First-principles data

Within WC, monoclinic Y2Sc2InN5 (space group C2/m) (remark: doubtful: it includes the strain energy of another functional's geometry) is found to have an energy relative to the Imm2 ordering of -6.350 meV per atom.
orthorhombic SbAs (space group Pmma) (Pmma ordering, 67% unlike pairs) was studied in PET-OMAD-S (machine-learned potential) (remark: doubtful: it includes the strain energy of another functional's geometry), where its energy relative to the Imm2 ordering equals 49.00 meV per atom.
Within HSEsol, monoclinic Ge2SnSSe2 (space group C2) (C2 ordering, 56% unlike pairs) (remark: doubtful: it includes the strain energy of another functional's geometry) is found to have an energy relative to the Imm2 ordering of -6.005 meV per atom.
Within DFT (r2SCAN), monoclinic SrMg2Ti2O7 (space group Cm) (Cm ordering, 50% unlike pairs) is found to have an energy relative to the Imm2 ordering of 99.19 meV per atom.
monoclinic LaCoNiGa5 (space group C2/m) was studied in r2SCAN+rVV10 (remark: doubtful: it includes the strain energy of another functional's geometry), where its energy relative to the Imm2 ordering equals -2.446 meV per atom.
monoclinic Cu2SnTe3 (space group Cc) (atomic ordering with P1 symmetry) was studied in WC (remark: doubtful: it includes the strain energy of another functional's geometry), where its energy relative to the Imm2 ordering equals 1.296 meV per atom.
Within AM05, Cu2SiSe3 (space group Cm) (Cm order with 56% unlike pairs) (remark: doubtful: it includes the strain energy of another functional's geometry) is found to have an energy relative to the Imm2 ordering of -0.011 meV per atom.
Within DFT-PBEsol, SnPb2STe2 (space group C2/m) (Immm order) (remark: doubtful: it relaxed to a cell whose proportions differ from the given one's by over 8%) is found to have an energy relative to the Imm2 ordering of 10.50 meV per atom.
monoclinic ordered AlP0.4As0.2Sb0.4 (space group Cc) was studied in hybrid DFT (HSE06), where its energy relative to the Imm2 ordering equals -3.783 meV per atom.
monoclinic ordered Cs0.5Rb0.5NaSe0.5S0.5 (space group Pm) was studied in HSEsol (remark: doubtful: it includes the strain energy of another functional's geometry), where its energy relative to the Imm2 ordering equals -0.332 meV per atom.
orthorhombic Ga5N2P2As (space group C2221) was studied in WC (remark: doubtful: it includes the strain energy of another functional's geometry), where its energy relative to the Imm2 ordering equals -0.645 meV per atom.
monoclinic Li2SnTe3 (space group Cc) was studied in hybrid DFT (HSE06), where its energy relative to the Imm2 ordering equals -4.519 meV per atom.
Sr4MgZn3Ge4 (space group C2/m) was studied in HISS (remark: doubtful: it includes the strain energy of another functional's geometry), where its energy relative to the Imm2 ordering equals -0.069 meV per atom.
orthorhombic ordered K0.5Na0.5CuS (space group Pmma) (Cm ordering, 57% unlike pairs) was studied in DFT-PBEsol (remark: doubtful: it relaxed to a cell whose proportions differ from the given one's by over 8%), where its energy relative to the Imm2 ordering equals 0.082 meV per atom.
Within hybrid DFT (HSE06), orthorhombic ordered Cd0.2Hg0.6Mg0.2Se (space group C222) is found to have an energy relative to the Imm2 ordering of 0.796 meV per atom.
Within DFT (r2SCAN), orthorhombic Al5N3PAs (space group C2221) is found to have an energy relative to the Imm2 ordering of -0.587 meV per atom.